Calculated properties

Q: What does r²SCAN+D3(BJ) give for a 2D sheet of BiSb3SeTe5 (Cm, monoclinic) (1 layer) (remark: doubtful)?
A: The electron affinity is 4.17 eV.

Q: What does r2SCAN give for the (010) surface of YZrSe3 (P21/m) (3.8 Å film)?
A: The electron affinity is 4.13 eV.

Task: estimate the r2SCAN result for AcBr2I(010) (Cmcm, orthorhombic) (12.2 Å film).
Answer: electron affinity 3.35 eV

Q: What does HSE06 give for the (001) surface of Rb2Te5 (C2/m) (15.3 Å film)?
A: The electron affinity is 2.69 eV.

Q: What does HISS give for a (110) film of PbSbO2I (about 11 Å thick (on the ordered crystal's own axes))?
A: The electron affinity is 3.19 eV.

Task: estimate the r²SCAN+D3(BJ)-ATM result for HfCdF6(001) (Fm-3m, cubic) (4.2 Å film).
Answer: electron affinity 4.47 eV

Task: estimate the PBEsol result for the (110) surface of Ag2HgGeS2Te2 (Fmm2) (9.0 Å film) (remark: doubtful: the cells may differ in a second way, such as a distortion that only some of them made, so their differences needn't come from the stated change).
Answer: electron affinity 4.16 eV

Q: What does MS0 give for the (001) surface of CsAuSe2S (C2/c) (10.6 Å film)?
A: The electron affinity is 3.01 eV.

Task: estimate the HISS result for In5P2As3(100) (C2, monoclinic) (9.5 Å film).
Answer: electron affinity 3.47 eV

Q: What does HSE06 give for Sn3Pb3SeTe5(110) (P2/m, monoclinic) (11.6 Å film)?
A: The electron affinity is 3.93 eV.

Q: What does PBEsol+D3 give for wurtzite LiBr(10-10) (P63mc, hexagonal) (14.3 Å film)?
A: The electron affinity is 2.10 eV.

Q: What does HSE06 give for a slab cut parallel to the (11-20) plane of ScYRb2S4 (about 8 Å thick, with K for the outermost Rb)?
A: The electron affinity is 1.92 eV.